When Sr2SnB6S12 [Cc, #9] is calculated with r2SCAN meta-GGA, the calculated density is 2.63 g/cm3, the energy relative to competing phases is 14 meV per atom and the cohesive energy (E_coh) is 4.67 eV atom⁻¹. When K2NbO3F [I4mm, #107] is calculated with DFT (PBEsol), the formation energy from the elements is -2.63 eV atom⁻¹. When actinium oxide (Ac2O3) [P-3m1, #164] is calculated with r2SCAN+rVV10, the static dielectric constant κ is 22.4. We ran r2SCAN+rVV10 on the Cs-K-Au-Bi compound CsK2Au3Bi2 [R-3m, #166] and found that its net magnetic moment μ is 0.00 μB per atom. We ran HSE06 hybrid DFT on cesium potassium uranium oxide (Cs2K8U5O20) [Pmmn, #59] and found that its theoretical E_gap is 3.78 eV. When InSnI3 [R-3] is calculated with r2SCAN+rVV10, the calculated density is 4.70 g/cm3, the energy relative to competing phases is 51 meV per atom and the cohesive energy (E_coh) is 2.54 eV atom⁻¹. As measured, LaB6 (Pm-3m) has a highest zone-centre phonon of 1256 cm⁻¹ (single crystal, A1g mode, highest of the Raman-active modes, Raman scattering). When lanthanum boride (LaB6) [Pm-3m, #221] (element: La) is calculated with PBEsol, harmonic, the softest optical mode frequency at q = 0 in GGA-PBEsol (negative if unstable) is 186 cm⁻¹, the GGA-PBEsol frequency of the top Gamma-point phonon excluding the LO shift is 1287 cm⁻¹, the PBEsol-calculated frequency of the lowest-lying cell-doubling phonon (negative for an unstable mode) is 97 cm⁻¹, the PBEsol minimum phonon frequency ω_min (negative if imaginary, otherwise set to 0) is 0 cm⁻¹, the maximum phonon frequency (PBEsol) is 1287 cm⁻¹ and the mean vibrational frequency calculated with the PBEsol functional is 602 cm⁻¹. When claudetite II (As2O3) [P2_1/c, #14] is calculated with r2SCAN with independent particles and HSE06's gap, the independent-particle electronic dielectric constant is 3.60, the Abbe no. is 29.8, the spread in the absorption edge across light polarizations is 0.07 eV and the α at λ = 589 nm is 0.00 per μm. We ran r2SCAN meta-GGA on PtGaSi [F-43m] (element: Pt) and found that its mean screening shift of the Pt 4f7/2 core level is 0.83 eV. When Li2WO3(TeO3) [R3, #146] is calculated with r2SCAN+rVV10 (remark: with a line 84% as strong at 255 cm⁻¹), the position of the strongest Raman peak between 120 and 400 cm⁻¹ is 135 cm⁻¹. We ran r2SCAN, from the optical spectrum on beta-USi2 [P6/mmm, #191] and found that its Drude plasma frequency is 3.87 eV. We ran HSE06 hybrid DFT on Ge2SeBr2 [Cm, #8] and found that its theoretical minimum direct band gap is 1.66 eV. We ran PBEsol, Reuss's bound at 300 K on NiSi2P3 [Imm2, #44] and found that its bulk modulus in the Reuss approximation at 300 K calculated with the PBEsol functional is 111.4 GPa. When neodymium titanium tantalum oxide (NdTiTaO6) [Pna2_1, #33] is calculated with r2SCAN meta-GGA, the V/N is 12.3 Å³ per atom. When LiTlMg2Te3 [P3m1] is calculated with r2SCAN+rVV10, the theoretical E_gap is 1.87 eV. We ran r2SCAN meta-GGA on the Ca-Mg-Ni compound CaMg2Ni2 [I4/mmm, #139] and found that its net magnetic moment μ is 0.00 μB per atom. We ran r2SCAN+rVV10 on In2PoSe2 [R3m, #160] and found that its net magnetic moment μ is 0.00 μB per atom. When the Lu-Mg-Ru compound Lu3MgRu2 [P4/mmm, #123] is calculated with r2SCAN meta-GGA, the net magnetic moment μ is 0.00 μB per atom. We ran r2SCAN+rVV10 on Sr3(BO3)2 [R-3c] and found that its calculated density is 4.33 g/cm3, its energy relative to competing phases is -87 meV per atom and its cohesive energy (E_coh) is 6.38 eV atom⁻¹. When the Pa-Pt-In compound PaPtIn [P-62m, #189] is calculated with r2SCAN meta-GGA, the maximum magnetic moment on an individual atom is 0.85 μB, the spontaneous magnetization is 0.18 T and the modulus of the electron spin polarization P(EF) is 53 %. We ran HSE06 hybrid DFT on lutetium silver sulfide (LuAgS2) [I4_1/amd, #141] and found that its theoretical E_gap is 1.73 eV. We ran r2SCAN+rVV10 on lithium strontium manganese hydride (LiSr2MnH6) [Fm-3m, #225] and found that its V/N is 10.3 Å³ per atom. When LiBeB4N5 [Pbcm, #57] is calculated with r2SCAN+rVV10, the calculated density is 2.17 g/cm3, the energy relative to competing phases is 22 meV per atom and the cohesive energy (E_coh) is 6.26 eV atom⁻¹. When BCN [P3m1, #156] is calculated with r2SCAN meta-GGA, the optical permittivity ε_opt is 4.96, the lowest Γ-point optical vibrational wavenumber is 438 cm⁻¹, the wavenumber of the highest vibrational mode at the Brillouin zone center with TO–LO splitting is 1299 cm⁻¹ and the mean polar phonon frequency is 1051 cm⁻¹.